Cs₂SrOsO₆ (cesium strontium osmium oxide) (Fm3̄m) was studied in SevenNet-l3i5+D3(BJ) (machine-learned potential), where its B0 equals 70 GPa.
Within PBEsol, Sr₃CaSe₄ (strontium calcium selenide) (Cmmm) is found to have a ΔHf of -2.06 eV/atom.
Within r2SCAN, ZrPtGe (zirconium platinum germanide) (F4̄3m) (biaxial ε∥ = -1.5%, (001) plane) is found to have a density of 10.28 g/cm³, a mean nearest-neighbour distance of 2.661 Å, a d_min(Pt–first shell) of 2.661 Å, a largest Pt–ligand distance in the first coordination shell of 2.661 Å and a perpendicular strain ε⊥ along the (001) normal of 1.718 %.
intermetallic Ag₃Cu (I4/mmm) was studied in PBEsol, where its average volume per atom equals 15.4 A^3/atom.
Within PBEsol, KSnH (potassium tin hydride) (P2₁/m) is found to have a directional harmonic mean hole mass ⟨1/mh*⟩⁻¹ of 0.338 m_e, a G_VRH of 9.88 GPa, a Young's modulus (Voigt–Reuss–Hill average) of 24.61 GPa, a Poisson's ratio νH in the Hill approximation of 0.245 and a speed of sound (longitudinal, polycrystalline) of 2.960 km s⁻¹.
Within PBEsol, intermetallic Ag₃Cu₂ (Fmmm) is found to have a DOS within ~0.4 eV of EF of 0.274 states/eV per atom.
Within HSE06, MgCd5Se4Te2 (P31m) is found to have a computed minimum direct band gap of 1.600 eV.
Within PBEsol, intermetallic TaMoRu₃Ag₃ (P6̄m2) is found to have a ΔHf of 0.28 eV/atom.
intermetallic Pt₄Zn₃Al (I4/mmm) was studied in LDA, where its DOS within ~0.2 eV of EF equals 0.209 states/eV per atom.
Within r2SCAN, Zr2CN (I41/amd) is found to have a DOS within ~0.2 eV of EF of 0.227 states/eV per atom.
AuBS₂ (I4̄2d) was studied in rev-vdW-DF2, where its electron effective mass m* equals 0.21 m_e.
Within LDA, Pd₂B (palladium boride) (Pnnm) is found to have a DOS within ~0.4 eV of EF of 0.274 states/eV per atom.